Q: What does r2SCAN+rVV10 shifted to the HSE06 gap give for Rb$_{2}$OsBrCl$_{6}$ (space group P$\bar{1}$)?
A: The long-wavelength index of refraction is 2.56, the high-frequency relative permittivity is 6.55, the refractive index at 589 nm is 1.45, the Δn(λ → ∞) is 0.773, the optical birefringence at 589 nm is 0.258 and the energy at which direct absorption first reaches 1 per micrometre is 0.89 eV.

Task: estimate the r2SCAN result for HfNb$_{2}$Mo (space group Immm).
Answer: real permittivity ε′ at 633 nm -0.62 and ε$_{2}$ at 633 nm 25

Task: estimate the r2SCAN result for K3PaSn2O6 (space group P-3m1).
Answer: ΔE$_{f}$ -2.35 eV per atom

Q: What does r2SCAN give for Ni2RuPt (space group I-4m2)?
A: The minimum Ni–Pt interatomic distance is 2.58 angstrom and the minimum Ni–Ru interatomic distance is 2.58 angstrom.